First-principles data

We ran detailed balance with unit sticking on r2SCAN+rVV10//rev-vdW-DF2 on SiFI3 adsorbed on Si-terminated C54-TiSi2(111) (remark: the same calculation in rev-vdW-DF2 missed its lab check on binding energies) and found that its log10 of the desorption rate constant in s⁻¹ (200 °C) is 11.2, its log10 of the desorption rate constant in s⁻¹ (300 °C) is 12.2 and its log10 of the desorption rate constant in s⁻¹ (400 °C) is 12.8.
We ran detailed balance with unit sticking on optB88-vdW//rev-vdW-DF2 on CF4 adsorbed on W(110) (remark: the same calculation in rev-vdW-DF2 missed its lab check on binding energies) and found that its log10 of the desorption rate constant in s⁻¹ (200 °C) is 12.9, its log10 of the desorption rate constant in s⁻¹ (300 °C) is 13.1 and its log10 of the desorption rate constant in s⁻¹ (400 °C) is 13.1.
When C2H4 adsorbed on Ru(10-15) is calculated with detailed balance with unit sticking on RPBE//rev-vdW-DF2 (remark: the same calculation in rev-vdW-DF2 missed its lab check on binding energies), the log10 of the desorption rate constant in s⁻¹ (200 °C) is 5.1, the log10 of the desorption rate constant in s⁻¹ (300 °C) is 7.0 and the log10 of the desorption rate constant in s⁻¹ (400 °C) is 8.4.
When CH3CCH adsorbed on Cu(111) is calculated with detailed balance with unit sticking on r2SCAN+rVV10//rev-vdW-DF2 (remark: the same calculation in rev-vdW-DF2 missed its lab check on binding energies), the log10 of the desorption rate constant in s⁻¹ (200 °C) is -1.7, the log10 of the desorption rate constant in s⁻¹ (300 °C) is 1.5 and the log10 of the desorption rate constant in s⁻¹ (400 °C) is 3.7.
We ran detailed balance with unit sticking on rev-vdW-DF2 on TaF4 adsorbed on Al-terminated Al3Ta(110) (remark: this method missed its lab check on binding energies) and found that its log10 of the desorption rate constant in s⁻¹ (200 °C) is -14.2, its log10 of the desorption rate constant in s⁻¹ (300 °C) is -8.6 and its log10 of the desorption rate constant in s⁻¹ (400 °C) is -4.7.
We ran detailed balance with unit sticking on RPBE//rev-vdW-DF2 on Al(N(CH3)2)Cl2 adsorbed on Al/Rh-terminated RhAl(110) (remark: the same calculation in rev-vdW-DF2 missed its lab check on binding energies) and found that its log10 of the desorption rate constant in s⁻¹ (200 °C) is 8.4, its log10 of the desorption rate constant in s⁻¹ (300 °C) is 10.0 and its log10 of the desorption rate constant in s⁻¹ (400 °C) is 11.2.
We ran detailed balance with unit sticking on rev-vdW-DF2 on ScBr3 on the mixed aluminum/scandium-terminated Al3Sc (111) surface (remark: this method missed its lab check on binding energies) and found that its log10 of the desorption rate constant in s⁻¹ (200 °C) is -15.8, its log10 of the desorption rate constant in s⁻¹ (300 °C) is -10.0 and its log10 of the desorption rate constant in s⁻¹ (400 °C) is -6.0.
When SiO adsorbed on the Si-terminated Mo3Si(110) surface is calculated with detailed balance with unit sticking on optB88-vdW//rev-vdW-DF2 (remark: the same calculation in rev-vdW-DF2 missed its lab check on binding energies), the log10 of the desorption rate constant in s⁻¹ (200 °C) is -9.8, the log10 of the desorption rate constant in s⁻¹ (300 °C) is -5.3 and the log10 of the desorption rate constant in s⁻¹ (400 °C) is -2.1.